Simulation summary

- C (Si site) at the Si-term. CoSi$_{2}$(111)/Si-term. 3C-SiC(111) coincidence interface, Γ = 1/1.10 atoms/nm², 9:13 interface supercell, twisted by 13.9°, SiC lattice strained 1.5% and 1.5%: GGA-PBEsol (remark: not checked against measurements; an idealized interface, with no sites tried inside the SiC) min E$_{seg}$ vs. substitutional solute in bulk CoSi$_{2}$ (E$_{seg}$ < 0: segregation favored) -1.49 eV
- S substituting for Co at the coincidence interface of Si-terminated CoSi2(111) with β-Si3N4(0001), one solute atom per 0.49 nm², matched at 4:1 surface cells, rotated by 0°, Si3N4 strained by -1.2% and -1.2%: RPBE (remark: not checked against measurements; an idealized interface, with no sites tried inside the Si3N4) min E$_{seg}$ vs. substitutional solute in bulk CoSi$_{2}$ (E$_{seg}$ < 0: segregation favored) -0.70 eV
- Al substituting for Co at the Σ5 (310)[001] symmetric tilt grain boundary in fluorite CoSi$_{2}$, solute on the most highly compressed Co site, 0.89 nm² of boundary per solute atom: r²SCAN (remark: not checked against measurements) solute binding energy relative to a substitutional site in bulk CoSi$_{2}$, negative if bound 0.53 eV
- Cl replacing Si at the coincidence-lattice interface between Si-terminated CoSi$_{2}$(111) and N-terminated TaN(0001) in the WC structure, Γ = 1/0.86 atoms/nm², 7:12 interface supercell, twisted by 10.9°, TaN lattice strained -2.2% and -2.2%: GGA-PBEsol (remark: not checked against measurements; an idealized interface, with no sites tried inside the TaN; a lower structure may exist; the clean interface may be only metastable) min E$_{seg}$ vs. substitutional solute in bulk CoSi$_{2}$ (E$_{seg}$ < 0: segregation favored) -1.04 eV
- C substituting for Si at the coincidence interface of Si-terminated CoSi2(111) with Ti(0001), one solute atom per 0.86 nm², matched at 7:12 surface cells, rotated by 10.9°, Ti strained by -2.2% and -2.2%: GGA-PBEsol (remark: not checked against measurements; an idealized interface, with no sites tried inside the Ti; the partner has distorted; the interface was relaxed in a higher electronic state; the solute relaxes over 1 Å off that site) min E$_{seg}$ vs. substitutional solute in bulk CoSi$_{2}$ (E$_{seg}$ < 0: segregation favored) -2.21 eV
- S substituting for Co at the coincidence interface of Si-terminated CoSi2(111) with N-terminated wurtzite AlN(000-1), Γ = 1/1.10 atoms/nm², 9:13 interface supercell, twisted by 13.9°, AlN lattice strained 0.7% and 0.7%: GGA-PBEsol (remark: not checked against measurements; an idealized interface, with no sites tried inside the AlN; the solute relaxes over 1 Å off that site) min E$_{seg}$ vs. substitutional solute in bulk CoSi$_{2}$ (E$_{seg}$ < 0: segregation favored) -0.42 eV
- Al substituting for Co at the coincidence interface of Si-terminated CoSi2(111) with two sheets of graphene, substituting for Co 1.6 Å from the interface plane, one solute atom per 1.10 nm², matched at 3:7 surface cells, rotated by 10.9°, graphene strained by 0.1% and 0.1%: r2SCAN+rVV10 (remark: not checked against measurements; an idealized interface, with no sites tried inside the graphene) solute binding energy relative to a substitutional site in bulk CoSi$_{2}$, negative if bound -1.65 eV
- Si-site C at the coincidence heterointerface of CoSi$_{2}$(111) (Si termination) with Ru(0001), 0.86 nm² of interface per solute atom, supercell with 7:13 surface cells, rotation angle 5.2°, in-plane strains in Ru of 2% and 2%: r²SCAN (remark: not checked against measurements; an idealized interface, with no sites tried inside the Ru; the solute relaxes over 1 Å off that site) min E$_{seg}$ vs. substitutional solute in bulk CoSi$_{2}$ (E$_{seg}$ < 0: segregation favored) -1.28 eV
- Cl substituting for Si at the coincidence interface of Si-terminated CoSi2(111) with bcc Ta(110), one solute atom per 1.22 nm², matched at 5:8 surface cells, rotated by 24.7°, Ta strained by 0.5% and -1.5%: r²SCAN (remark: not checked against measurements; an idealized interface, with no sites tried inside the Ta) min E$_{seg}$ vs. substitutional solute in bulk CoSi$_{2}$ (E$_{seg}$ < 0: segregation favored) -0.99 eV